DFT results

Aurivillius-phase SBT (space group Cmc2_1), Ag dopant on a Bi site
functional: hybrid DFT (HSE06)
shortest Ag–O bond length, q = +3: 1.94 Å
displacement of Ag from the lattice site in charge state +3: 0.88 Å
shortest Ag–O bond length, q = +2: 1.98 Å
displacement of Ag from the lattice site in charge state +2: 0.74 Å
shortest Ag–O bond length, q = 0: 1.96 Å
displacement of Ag from the lattice site in charge state 0: 1.08 Å